Simulation summary

PET-OMAD-S (machine-learned potential) run on InGa3PSb3 (P3m1) finished: min. optical phonon freq. at Γ (imag. as negative) = 28.61 1/cm
r2SCAN run on Cu3Au-type TiIr3, +1% (111) biaxial strain finished: min. optical phonon freq. at Γ (imag. as negative) = 122.3 1/cm
SevenNet-l3i5 (machine-learned potential) run on hexagonal SrPdCd (P-6m2, No. 187) finished: min. optical phonon freq. at Γ (imag. as negative) = 51.02 1/cm
rVV10 run on trigonal SnPtS2Te2 (P3m1, No. 156), +2% (0001) biaxial strain finished: min. optical phonon freq. at Γ (imag. as negative) = 26.10 1/cm
r2SCAN+D3(BJ) run on In2BiSbS2 (Cm) finished: min. optical phonon freq. at Γ (imag. as negative) = 43.82 1/cm
PBEsol run on wurtzite CdTe (P63mc) finished: min. optical phonon freq. at Γ (imag. as negative) = 27.16 1/cm
PET-OMAD-S+D3(BJ) (machine-learned potential) run on monoclinic silicon disulfide (SiS2) (P21/c, No. 14) finished: min. optical phonon freq. at Γ (imag. as negative) = 89.21 1/cm
SevenNet-0 (machine-learned potential) run on monoclinic W7Ir (C2/m, No. 12) finished: min. optical phonon freq. at Γ (imag. as negative) = 27.09 1/cm
SevenNet-0 (machine-learned potential) run on PdAu2Zn2 (R-3m) finished: min. optical phonon freq. at Γ (imag. as negative) = 56.96 1/cm
PET-OMAD-S+D3(BJ) (machine-learned potential) run on trigonal Mg2Al2Te4Se (P-3m1, No. 164), +1% uniaxial strain parallel to [1-100] finished: min. optical phonon freq. at Γ (imag. as negative) = 30.55 1/cm
PBEsol run on BiAlO3 (P4mm) finished: min. optical phonon freq. at Γ (imag. as negative) = 31.64 1/cm
PET-OMAD-S+D3(BJ) (machine-learned potential) run on tetragonal ZnIn2SnN4 (I-4, No. 82) finished: min. optical phonon freq. at Γ (imag. as negative) = 119.5 1/cm, average κL at 300 K = 44.55 W/mK, κ_lat ⊥ c at 300 K = 45.79 W/mK, κL,c(300 K) = 42.07 W/mK, mean phonon thermal conductivity κph at 300 K, excluding phonon-isotope scattering = 47.44 W/mK